Formula & Symmetry & System & Theory & Remark & Result \\
\hline
wurtzite zinc monoxide & P63mc, No. 186 & arsenic atom occupying an oxygen lattice site (As_O), total magnetic moment 2 μB for q = +1 and 1 μB for q = 0 & r2SCAN meta-GGA & such values missed their lab check & energy released on relaxing charge state +1 from the equilibrium geometry of charge state 0 to its own 0.48 eV; Huang–Rhys factor in charge state +1, starting from the geometry of charge state 0 17; effective vibrational energy ħΩ of the charge +1 state along the +1/0 configuration coordinate 20 meV; energy released on relaxing charge state 0 from the equilibrium geometry of charge state +1 to its own 0.53 eV; Huang–Rhys factor in charge state 0, starting from the geometry of charge state +1 18; effective vibrational energy ħΩ of the charge 0 state along the +1/0 configuration coordinate 22 meV \\
reaction Ru(C6H6)(chd)* → Ru(C6H6)* + chd* on Ru(10-15) precovered with 1.2 chd per nm² & - & 1.69 nm² cell, chd: 1,3-cyclohexadiene & optB88-vdW//rev-vdW-DF2 & the same calculation in rev-vdW-DF2 missed its lab check on clean surfaces' barriers; DFT didn't follow the whole path; it binds differently on the clean surface & transition-state destabilization relative to the clean surface, both energies referenced to the gas (positive = less stable) 0.59 eV \\
zinc blende Al0.75Sc0.25N with C on 4.17% of the anion sites and O on 4.17% of the anion sites & - & cell and ions relaxed to zero stress, single Al36Sc12C2N44O2 SQS cell & DFT (PBEsol) & not checked against measurements & relative energy (wurtzite phase = 0) 107.9 meV per formula unit \\
4H-carborundum & P63mc, No. 186 & vacancy–magnesium complex (V_Si–Mg_Si), first defect on the hexagonal (h) and second on the cubic (k) Si site, net magnetic moment 2 μB when the charge is -2 and 3 μB when it is -3 & HSE06 hybrid DFT & the same atoms are lower as another defect; the spin is unsure; may be a broken-symmetry spin state; the pair isn't bound at some charges; such values missed their lab check & emission linewidth at 0 K for electron capture by the -2 charge state 0.32 eV; PL band width W(0 K) for hole capture by the -3 state 0.32 eV \\